Relaxed structures from a DFT study of In on Ga's site at the Ga core of the 90° Shockley partial in GaP (F-43m)

They can include metastable forms and reference structures, such as a clean host or a free molecule. Learned potentials proposed many of the starting structures, and made any amorphous part.

The defect in the dipole's cell (Ga287InP288), relaxed in r2SCAN:
576
Lattice="18.8726 -18.9398 0.0166 21.1277 18.9398 -0.0294 0 0 15.4207" pbc="T T T"
P 15.073 -13.014 0.01
Ga 17.306 -12.221 0.01
P 10.56 -9.855 0.021
P 17.279 -9.856 0.007
Ga 19.51 -9.07 0.005
P 19.549 -6.706 0.005
P 26.159 -6.715 0
Ga 28.376 -5.963 0.02
Ga 8.245 -5.892 0.017
Ga 21.777 -5.913 0.002
P 28.439 -3.594 0.015
P 8.05 -3.546 0.02
P 21.904 -3.548 0
Ga 3.643 -2.752 0.013
Ga 17.511 -2.756 0
P 17.839 -0.406 0
Ga 1.044 0.399 0.013
Ga 7.547 0.43 0.044
P 34.077 2.716 0.003
P 20.337 2.76 -0.005
Ga 16.002 3.603 -0.002
Ga 22.575 3.562 -0.008
Ga 36.305 3.564 -0.013
P 16.073 5.947 0.004
P 22.681 5.921 -0.003
P 29.431 5.868 0.033
Ga 18.277 6.72 -0.003
Ga 24.919 6.702 0.002
Ga 31.677 6.692 0
P 11.667 9.051 -0.012
P 18.294 9.073 0.002
P 24.949 9.065 -0.002
Ga 13.876 9.811 0.025
Ga 20.503 9.867 -0.006
Ga 27.183 9.856 0.01
P 20.46 12.228 -0.01
P 27.149 12.22 -0.006
Ga 16.046 12.944 -0.007
Ga 22.675 13.021 -0.013
P 22.556 15.381 -0.023
Ga 18.118 16.15 -0.022
P 3.289 -0.397 0.064
Ga 29.415 3.479 0.088
P 13.85 12.158 0.067
Ga 30.659 -2.893 0.223
Ga 13.386 0.576 0.23
P 31.26 -0.6 0.749
Ga 11.157 0.614 1.292
P 33.326 -0.599 1.641
P 10.555 2.854 1.826
P 16.32 -16.17 1.934
Ga 18.539 -15.37 1.938
P 18.427 -13.012 1.935
P 25.036 -12.972 1.914
Ga 13.915 -12.253 1.939
Ga 20.646 -12.224 1.933
P 13.913 -9.869 1.934
P 20.614 -9.863 1.93
P 27.217 -9.858 1.914
Ga 16.158 -9.07 1.937
Ga 22.827 -9.067 1.93
Ga 29.438 -9.141 1.927
P 29.431 -6.805 1.934
P 16.203 -6.698 1.941
P 22.859 -6.709 1.928
P 9.455 -6.626 1.939
Ga 18.449 -5.913 1.935
Ga 25.075 -5.936 1.925
Ga 11.735 -5.849 1.897
P 25.17 -3.573 1.921
P 11.867 -3.481 1.896
P 18.583 -3.548 1.939
Ga 33.748 -2.922 1.931
Ga 27.383 -2.822 1.936
Ga 14.178 -2.706 1.928
Ga 20.827 -2.747 1.924
P 27.709 -0.461 1.866
P 21.15 -0.393 1.906
Ga 23.412 0.408 1.856
Ga 37.748 0.411 1.892
P 4.065 2.766 1.92
P 17.043 2.759 1.926
P 23.699 2.761 1.91
Ga 32.836 3.437 1.931
Ga 25.978 3.526 1.918
Ga 6.231 3.623 1.892
Ga 19.256 3.556 1.926
Ga 12.722 3.677 1.895
P 32.793 5.84 1.919
P 19.36 5.917 1.926
P 26.055 5.899 1.924
P 12.766 6.003 1.922
Ga 8.366 6.743 1.871
Ga 14.981 6.718 1.932
Ga 21.578 6.716 1.925
P 14.985 9.06 1.948
P 21.61 9.079 1.924
P 28.335 9.068 1.938
Ga 17.187 9.844 1.931
Ga 23.835 9.873 1.925
P 17.146 12.198 1.93
P 23.805 12.238 1.919
Ga 19.343 13.002 1.919
Ga 26.033 13.045 1.925
P 19.226 15.361 1.906
Ga 21.418 16.169 1.904
P 21.099 18.53 1.904
Ga 9.441 -9.022 1.952
Ga 31.626 -6.058 2.038
P 4.792 -3.53 1.959
Ga 7.016 -2.682 1.994
P 14.642 -0.384 1.978
Ga 4.435 0.409 1.98
Ga 16.838 0.396 1.952
Ga 28.31 6.678 1.965
P 6.718 -0.322 2.096
P 30.489 2.657 2.066
P 31.586 -3.718 2.171
Ga 29.86 0.368 2.377
P 11.312 -0.348 3.514
Ga 26.602 0.387 3.745
Ga 34.295 0.388 3.715
Ga 26.116 -9.111 3.846
P 28.331 -3.768 3.85
P 21.9 -3.554 3.85
Ga 24.123 -2.764 3.845
Ga 10.769 -2.643 3.796
P 24.397 -0.406 3.819
P 36.589 -0.415 3.758
Ga 1.063 0.404 3.84
P 34.047 2.738 3.837
P 13.743 2.764 3.811
P 20.351 2.762 3.849
P 7.279 2.893 3.833
Ga 15.951 3.543 3.848
Ga 22.591 3.56 3.842
Ga 36.298 3.552 3.824
Ga 9.476 3.665 3.77
P 22.696 5.926 3.847
P 9.464 6.002 3.794
Ga 11.671 6.744 3.848
Ga 24.936 6.717 3.849
P 24.976 9.091 3.848
P 20.452 12.215 3.847
P 27.219 12.294 3.846
Ga 22.665 13.01 3.844
P 22.536 15.369 3.837
Ga 18.118 16.169 3.825
P 19.644 -16.175 3.864
Ga 21.851 -15.376 3.867
P 15.068 -13.026 3.861
P 21.744 -13.019 3.86
Ga 17.303 -12.23 3.861
Ga 23.946 -12.224 3.856
P 10.56 -9.865 3.874
P 17.281 -9.866 3.86
P 23.908 -9.872 3.855
Ga 19.511 -9.076 3.858
Ga 12.801 -9.04 3.863
P 26.118 -6.77 3.853
P 12.83 -6.656 3.852
P 19.553 -6.713 3.857
Ga 28.337 -6.09 3.861
Ga 15.094 -5.88 3.871
Ga 21.776 -5.915 3.854
Ga 8.338 -5.766 3.872
P 34.835 -3.621 3.876
P 15.215 -3.511 3.894
P 8.357 -3.353 3.87
Ga 3.613 -2.764 3.872
Ga 17.496 -2.74 3.873
P 3.287 -0.404 3.863
P 17.836 -0.39 3.913
Ga 13.525 0.385 3.884
Ga 20.089 0.405 3.864
P 27.075 2.717 3.87
P 16.044 5.904 3.858
P 29.426 5.86 3.919
Ga 18.255 6.693 3.853
Ga 31.678 6.68 3.855
P 11.664 9.08 3.855
P 18.282 9.051 3.854
Ga 13.884 9.802 3.884
Ga 20.491 9.854 3.852
Ga 27.217 9.905 3.857
P 13.867 12.139 3.925
Ga 16.046 12.96 3.864
Ga 29.4 3.472 3.984
Ga 30.446 -2.922 4.101
Ga 7.721 0.585 4.093
P 29.879 -0.613 4.644
Ga 9.942 0.577 5.158
P 27.805 -0.603 5.512
P 33.417 -0.466 5.69
Ga 37.723 0.4 5.699
P 10.518 2.823 5.676
Ga 12.722 3.574 5.745
Ga 8.37 6.736 5.736
P 21.109 18.54 5.733
P 16.298 -16.179 5.783
Ga 18.525 -15.381 5.789
P 18.419 -13.021 5.79
P 25.038 -12.979 5.793
Ga 13.95 -12.22 5.792
Ga 20.639 -12.232 5.789
P 13.932 -9.851 5.784
P 20.607 -9.87 5.787
P 27.219 -9.859 5.774
Ga 16.173 -9.064 5.787
Ga 22.82 -9.076 5.78
Ga 29.434 -9.12 5.801
Ga 9.441 -9.026 5.8
P 29.429 -6.782 5.809
P 16.218 -6.7 5.785
P 22.848 -6.72 5.782
P 9.451 -6.631 5.798
Ga 25.064 -5.96 5.781
Ga 18.46 -5.915 5.785
Ga 11.711 -5.819 5.784
P 4.797 -3.552 5.784
P 18.6 -3.555 5.785
P 25.138 -3.607 5.78
P 11.768 -3.427 5.796
Ga 27.346 -2.912 5.76
Ga 20.84 -2.751 5.782
Ga 33.728 -2.832 5.788
Ga 7.018 -2.695 5.782
Ga 14.093 -2.677 5.827
P 21.161 -0.398 5.786
Ga 4.287 0.399 5.819
Ga 16.685 0.403 5.832
Ga 23.389 0.42 5.765
P 4.063 2.768 5.781
P 17.024 2.757 5.781
P 23.683 2.771 5.778
Ga 19.25 3.546 5.774
Ga 32.918 3.544 5.803
Ga 6.242 3.613 5.784
Ga 25.946 3.554 5.773
P 12.751 5.93 5.761
P 19.356 5.911 5.779
P 26.045 5.92 5.784
P 32.842 5.911 5.781
Ga 14.961 6.691 5.787
Ga 21.578 6.707 5.775
Ga 28.297 6.704 5.82
P 14.977 9.04 5.808
P 21.61 9.071 5.777
P 28.33 9.085 5.793
Ga 17.183 9.827 5.782
Ga 23.836 9.863 5.775
P 17.151 12.18 5.781
P 23.801 12.227 5.769
Ga 19.342 13.006 5.772
Ga 26.028 13.03 5.768
P 19.224 15.369 5.759
Ga 21.418 16.176 5.762
Ga 31.634 -6.046 5.864
P 31.602 -3.704 5.948
P 6.475 -0.381 5.852
P 14.389 -0.324 5.94
P 30.683 2.704 5.926
Ga 31.282 0.409 6.231
P 9.792 -0.371 7.369
Ga 10.403 -2.663 7.618
P 24.551 -0.404 7.631
Ga 26.854 0.391 7.582
Ga 34.531 0.373 7.571
Ga 9.492 3.627 7.62
P 19.637 -16.176 7.718
Ga 21.843 -15.377 7.719
P 15.075 -13.019 7.72
P 21.747 -13.014 7.716
Ga 17.307 -12.224 7.72
Ga 23.943 -12.187 7.707
P 10.56 -9.854 7.731
P 17.282 -9.859 7.718
P 23.92 -9.837 7.709
Ga 12.805 -9.052 7.71
Ga 19.512 -9.072 7.715
Ga 26.136 -9.069 7.699
P 12.847 -6.674 7.689
P 19.553 -6.708 7.716
P 26.159 -6.714 7.71
Ga 28.376 -5.963 7.73
Ga 8.266 -5.871 7.727
Ga 15.107 -5.901 7.711
Ga 21.779 -5.913 7.712
P 28.439 -3.594 7.725
P 34.826 -3.648 7.702
P 8.175 -3.511 7.725
P 15.24 -3.541 7.706
P 21.91 -3.548 7.71
Ga 3.653 -2.753 7.723
Ga 17.508 -2.755 7.71
Ga 24.136 -2.752 7.703
P 17.839 -0.405 7.71
P 36.733 -0.422 7.658
Ga 1.044 0.399 7.723
Ga 20.068 0.406 7.694
P 27.112 2.738 7.675
P 34.076 2.715 7.713
P 7.33 2.778 7.691
P 20.338 2.761 7.705
P 13.812 2.886 7.7
Ga 16.004 3.606 7.709
Ga 22.577 3.565 7.703
Ga 36.305 3.561 7.697
P 16.073 5.949 7.715
P 22.684 5.925 7.708
P 29.432 5.868 7.744
P 9.46 5.97 7.656
Ga 11.672 6.709 7.686
Ga 18.278 6.721 7.708
Ga 24.923 6.707 7.712
Ga 31.677 6.692 7.71
P 11.667 9.048 7.698
P 18.295 9.074 7.712
P 24.956 9.073 7.709
Ga 13.875 9.809 7.736
Ga 20.504 9.868 7.704
Ga 27.192 9.87 7.72
P 20.462 12.228 7.7
P 27.165 12.238 7.704
Ga 16.045 12.943 7.703
Ga 22.677 13.022 7.698
P 22.562 15.382 7.688
Ga 18.115 16.149 7.688
P 3.29 -0.399 7.775
Ga 7.588 0.393 7.755
Ga 29.415 3.479 7.798
P 13.849 12.157 7.778
Ga 30.658 -2.893 7.934
Ga 13.389 0.586 7.941
P 31.26 -0.6 8.459
Ga 11.162 0.585 9.002
P 33.325 -0.599 9.352
P 11.78 -3.427 9.484
P 10.55 2.833 9.531
P 16.32 -16.171 9.644
Ga 18.539 -15.371 9.647
P 18.428 -13.013 9.645
P 25.038 -12.977 9.619
Ga 13.916 -12.257 9.647
Ga 20.646 -12.224 9.642
P 13.916 -9.874 9.639
P 20.615 -9.864 9.641
P 27.216 -9.855 9.622
Ga 16.16 -9.072 9.645
Ga 22.828 -9.067 9.639
Ga 29.438 -9.141 9.637
P 29.431 -6.805 9.645
P 16.206 -6.7 9.647
P 22.86 -6.709 9.638
Ga 18.452 -5.915 9.642
Ga 25.076 -5.936 9.636
Ga 11.715 -5.814 9.583
P 18.59 -3.55 9.642
P 25.172 -3.573 9.632
Ga 33.747 -2.922 9.642
Ga 27.384 -2.821 9.647
Ga 14.135 -2.696 9.611
Ga 20.833 -2.746 9.632
P 27.708 -0.46 9.577
P 21.151 -0.392 9.615
Ga 23.413 0.409 9.566
Ga 37.747 0.41 9.602
P 4.067 2.765 9.628
P 17.044 2.76 9.636
P 23.7 2.762 9.62
Ga 32.836 3.437 9.641
Ga 25.978 3.527 9.628
Ga 6.236 3.616 9.594
Ga 19.257 3.557 9.636
Ga 12.714 3.669 9.607
P 32.793 5.84 9.629
P 19.361 5.918 9.636
P 26.055 5.901 9.634
P 12.762 5.997 9.633
Ga 8.364 6.747 9.576
Ga 14.978 6.714 9.642
Ga 21.579 6.717 9.636
P 21.613 9.081 9.634
P 28.336 9.071 9.649
Ga 17.185 9.843 9.641
Ga 23.838 9.876 9.635
P 17.145 12.197 9.64
P 23.81 12.241 9.629
Ga 19.342 13.001 9.629
Ga 26.039 13.049 9.634
P 19.225 15.36 9.614
Ga 21.416 16.169 9.61
P 21.097 18.529 9.613
Ga 9.441 -9.022 9.663
P 9.452 -6.626 9.65
Ga 31.626 -6.058 9.749
P 4.821 -3.526 9.659
Ga 7.057 -2.68 9.693
P 14.64 -0.381 9.686
Ga 4.44 0.409 9.685
Ga 16.838 0.396 9.661
Ga 28.311 6.68 9.675
P 14.983 9.058 9.659
P 6.726 -0.325 9.804
P 30.489 2.657 9.776
P 31.585 -3.718 9.882
Ga 29.859 0.368 10.087
P 11.313 -0.343 11.234
Ga 34.296 0.388 11.425
P 12.829 -6.653 11.529
Ga 10.769 -2.641 11.456
P 24.397 -0.406 11.529
P 36.59 -0.415 11.469
Ga 1.063 0.404 11.547
Ga 26.603 0.387 11.455
P 34.048 2.738 11.547
P 13.743 2.764 11.522
P 7.274 2.902 11.543
Ga 36.298 3.552 11.535
Ga 9.47 3.676 11.466
P 9.462 6.011 11.498
P 22.537 15.369 11.539
Ga 18.118 16.169 11.534
P 19.644 -16.174 11.573
Ga 21.85 -15.376 11.575
P 15.069 -13.025 11.571
P 21.743 -13.019 11.57
Ga 17.304 -12.23 11.571
Ga 23.946 -12.224 11.561
P 10.56 -9.864 11.583
P 17.281 -9.866 11.569
P 23.907 -9.872 11.564
Ga 19.511 -9.076 11.567
Ga 26.116 -9.111 11.556
Ga 12.801 -9.038 11.556
P 26.118 -6.77 11.564
P 19.553 -6.713 11.566
Ga 28.337 -6.09 11.571
Ga 15.093 -5.878 11.571
Ga 21.776 -5.915 11.564
Ga 8.338 -5.764 11.585
P 28.331 -3.768 11.561
P 21.9 -3.554 11.56
P 34.835 -3.621 11.586
P 15.216 -3.509 11.566
P 8.359 -3.352 11.592
Ga 3.615 -2.763 11.567
Ga 24.123 -2.764 11.555
Ga 17.496 -2.74 11.565
P 3.287 -0.404 11.567
P 17.837 -0.391 11.621
Ga 13.528 0.386 11.596
Ga 20.089 0.405 11.573
P 27.075 2.717 11.58
P 20.351 2.762 11.559
Ga 15.951 3.543 11.558
Ga 22.591 3.56 11.552
P 16.044 5.905 11.568
P 22.696 5.926 11.557
P 29.426 5.861 11.628
Ga 11.671 6.746 11.557
Ga 18.255 6.693 11.563
Ga 24.936 6.717 11.559
Ga 31.678 6.68 11.566
P 11.664 9.081 11.565
P 18.283 9.051 11.564
P 24.976 9.092 11.558
Ga 13.884 9.802 11.594
Ga 20.492 9.854 11.561
Ga 27.217 9.906 11.569
P 13.867 12.139 11.635
P 20.452 12.215 11.556
P 27.219 12.295 11.558
Ga 16.046 12.96 11.574
Ga 22.665 13.01 11.552
Ga 29.4 3.472 11.694
Ga 30.445 -2.921 11.812
Ga 7.716 0.594 11.798
P 29.878 -0.613 12.356
Ga 9.937 0.617 12.851
P 27.804 -0.604 13.222
P 11.852 -3.472 13.391
P 33.418 -0.465 13.4
Ga 37.724 0.401 13.409
P 10.517 2.854 13.374
Ga 8.369 6.737 13.446
P 21.111 18.541 13.441
P 16.298 -16.178 13.494
Ga 18.525 -15.381 13.499
P 18.419 -13.02 13.501
P 25.035 -12.97 13.502
Ga 13.949 -12.216 13.499
Ga 20.64 -12.231 13.499
P 20.607 -9.869 13.498
P 27.219 -9.857 13.484
P 13.929 -9.844 13.487
Ga 16.172 -9.062 13.495
Ga 22.82 -9.076 13.49
Ga 29.434 -9.119 13.511
Ga 9.441 -9.025 13.511
P 29.43 -6.781 13.52
P 16.214 -6.697 13.49
P 22.847 -6.72 13.493
P 9.454 -6.628 13.51
Ga 25.063 -5.961 13.492
Ga 18.458 -5.914 13.493
Ga 11.729 -5.844 13.472
P 4.772 -3.554 13.486
P 18.593 -3.553 13.488
P 25.137 -3.607 13.491
Ga 27.345 -2.912 13.471
Ga 20.836 -2.752 13.489
Ga 33.729 -2.831 13.498
Ga 6.982 -2.693 13.484
Ga 14.134 -2.685 13.509
P 21.16 -0.399 13.495
Ga 4.28 0.401 13.524
Ga 16.688 0.403 13.541
Ga 23.388 0.419 13.475
P 4.058 2.77 13.49
P 17.024 2.756 13.49
P 23.683 2.77 13.488
Ga 19.25 3.546 13.484
Ga 32.919 3.545 13.514
Ga 6.232 3.625 13.49
Ga 12.725 3.58 13.455
Ga 25.946 3.554 13.483
P 12.753 5.935 13.471
P 19.356 5.91 13.489
P 26.044 5.919 13.494
P 32.842 5.912 13.491
Ga 14.962 6.694 13.498
Ga 21.577 6.706 13.485
Ga 28.297 6.703 13.529
P 14.978 9.043 13.518
P 21.608 9.07 13.486
P 28.33 9.084 13.503
Ga 17.184 9.828 13.492
Ga 23.834 9.86 13.485
P 17.152 12.181 13.491
P 23.798 12.224 13.479
Ga 19.343 13.006 13.482
Ga 26.024 13.027 13.478
P 19.226 15.37 13.467
Ga 21.42 16.177 13.468
Ga 31.635 -6.045 13.574
P 6.467 -0.373 13.556
P 14.395 -0.329 13.648
P 30.684 2.704 13.636
P 31.603 -3.703 13.659
Ga 31.282 0.41 13.941
P 9.748 -0.245 15.072
In 10.429 -2.663 15.344
P 24.55 -0.405 15.341
Ga 26.853 0.391 15.293
Ga 34.532 0.374 15.281
Ga 9.488 3.631 15.329
P 19.636 -16.176 15.429
Ga 21.841 -15.376 15.431
P 21.747 -13.013 15.427
Ga 23.942 -12.185 15.42
P 23.92 -9.835 15.42
Ga 12.807 -9.053 15.42
Ga 26.137 -9.07 15.411
P 12.851 -6.678 15.399
Ga 15.11 -5.902 15.421
P 34.828 -3.647 15.412
P 15.245 -3.542 15.417
Ga 24.132 -2.753 15.413
P 36.735 -0.422 15.368
Ga 20.068 0.405 15.404
P 27.112 2.737 15.386
P 7.316 2.805 15.402
P 13.811 2.88 15.409
P 9.459 5.973 15.367
Ga 11.672 6.712 15.396
